Calculated properties

DFT (LDA) gives NaCa<sub>2</sub>TaO<sub>5</sub> in Immm an energy of formation of -3.18 eV/atom.